Simulation summary

- TiAg2Zn (I4/mmm, #139): rev-vdW-DF2 (remark: doubtful: it includes the strain energy of another functional's geometry) energy of formation 0.00 eV per atom
- TaMo5Ir2 (P-4m2, #115): DFT-PBEsol lowest optical phonon at the zone centre (negative if imaginary) 89.31 cm⁻¹
- ScPtZn (I4mm): DFT-HSE06 (remark: doubtful: it includes the strain energy of another functional's geometry) energy of formation -0.99 eV per atom
- Hf2WPd (P4/mmm, #123): DFT-PBEsol density of states within about 0.2 eV of the Fermi level 0.662 states/eV per atom, mean Fermi velocity 4.462 10⁵ m/s, shear modulus (Hill average) 64.88 GPa, Young's modulus (Hill average) 173.2 GPa, elastic constant C11 255.9 GPa, elastic constant C12 152.3 GPa